DFT results

We ran HSEsol on AuTa (space group Cmmm, no. 65) and found that its mean atomic volume is 17 Å³ per atom.
We ran HSE06 on TlZr4Sc (space group Cmmm, no. 65) and found that its mean atomic volume is 23 Å³ per atom.